[DFT-PBEsol] Na2NiO2 (space group R-3m), on the lattice of Ag2NiO2: mean nearest-neighbour (NN) spacing = 2.062 Å, mean Na-site bond distance (CN = 12) = 2.743 Å
[DFT-r2SCAN] NaAlS2 (sodium aluminum sulfide) (space group C2, no. 5), with the lattice vectors of NaAlSe2: mean nearest-neighbour (NN) spacing = 2.447 Å, mean S-site bond distance (CN = 2) = 2.278 Å
[DFT-r2SCAN] Hf5ZrO3 (hafnium zirconium oxide) (space group P31m, no. 157) (remark: doubtful): mean nearest-neighbour (NN) spacing = 2.287 Å
[r2SCAN+D3(BJ)] HfSe3 (hafnium selenide) (space group P21/m, no. 11), [100], [010] shear strain component = +1.5%: mean nearest-neighbour (NN) spacing = 2.531 Å, shortest Hf–neighbor distance in the first coordination shell = 2.706 Å, largest Hf–ligand distance in the first coordination shell = 2.872 Å
[DFT-PBEsol] EuY2O4I (space group P4/mmm, no. 123), with the lattice vectors of EuSb2O4I: mean nearest-neighbour (NN) spacing = 2.342 Å, mean Y-site bond distance (CN = 4) = 2.130 Å
[DFT-PBEsol] Y2GaAlN4 (yttrium gallium aluminum nitride) (space group I-4, no. 82), with the lattice vectors of In2GaAlN4: mean nearest-neighbour (NN) spacing = 1.959 Å, mean Y-site bond distance (CN = 4) = 2.191 Å
[DFT-r2SCAN] MgAg2GeS4 (space group I-4, no. 82), with the lattice vectors of MgAg2SnS4: mean nearest-neighbour (NN) spacing = 2.379 Å, mean Ge-site bond distance (CN = 4) = 2.257 Å
[DFT-r2SCAN] SiGe (space group P-6m2, no. 187), +1% biaxial (0001) strain at constant perpendicular cell length: mean nearest-neighbour (NN) spacing = 2.393 Å, shortest Ge–neighbor distance in the first coordination shell = 2.415 Å, largest Ge–ligand distance in the first coordination shell = 2.475 Å
[DFT-r2SCAN] PdF3 (space group R-3c), +3.6% shear strain between [1-100] and [11-20]: mean nearest-neighbour (NN) spacing = 2.004 Å, shortest Pd–neighbor distance in the first coordination shell = 1.998 Å, largest Pd–ligand distance in the first coordination shell = 2.016 Å
[DFT-r2SCAN] LaYCu2 (space group Amm2), on the lattice of LaYPd2: mean nearest-neighbour (NN) spacing = 2.834 Å, mean Cu-site bond distance (CN = 9) = 2.990 Å
[DFT-r2SCAN] rhombohedral KNbO3, [11-20], [1-100] shear strain component = +1.5%: mean nearest-neighbour (NN) spacing = 2.060 Å, shortest O–neighbor distance in the first coordination shell = 1.882 Å, largest O–ligand distance in the first coordination shell = 2.167 Å
[DFT-r2SCAN] Hf2ZrS6 (space group Cm), +2% uniaxial strain along [100], other dimensions held: mean nearest-neighbour (NN) spacing = 2.532 Å, shortest S–neighbor distance in the first coordination shell = 2.517 Å, largest S–ligand distance in the first coordination shell = 2.668 Å
[DFT-r2SCAN] LaYRu2Co2B4 (space group C222, no. 21), +1.5% [100] uniaxial strain, lateral dimensions fixed: mean nearest-neighbour (NN) spacing = 2.262 Å, shortest Co–neighbor distance in the first coordination shell = 2.055 Å, largest Co–ligand distance in the first coordination shell = 2.057 Å
[DFT-r2SCAN] monoclinic Ga2S3 (space group Cc, no. 9) (remark: doubtful: two programs disagree under PBEsol): mean nearest-neighbour (NN) spacing = 2.247 Å
[DFT-r2SCAN] rock-salt ScSe (space group Fm-3m, no. 225), +2% biaxial (001) strain at constant perpendicular cell length: mean nearest-neighbour (NN) spacing = 2.730 Å, shortest Sc–neighbor distance in the first coordination shell = 2.730 Å, largest Sc–ligand distance in the first coordination shell = 2.785 Å
[DFT-r2SCAN] wurtzite ZnO (space group P63mc, no. 186), [1-100], [11-20] shear strain component = +3.6%: mean nearest-neighbour (NN) spacing = 1.975 Å, shortest Zn–neighbor distance in the first coordination shell = 1.975 Å, largest Zn–ligand distance in the first coordination shell = 1.980 Å